Calculated properties

Crystal  Space group  Case  Method  Result
Hf2CrN3  I4/mmm  (001)-oriented surface, slab thickness = 6.6 Å  HSEsol  net magnetic moment 0.55 μB/atom
Ta4NbWP6  Imm2  -  rev-vdW-DF2  density of states within about 0.4 eV of the Fermi level 0.241 states/eV per atom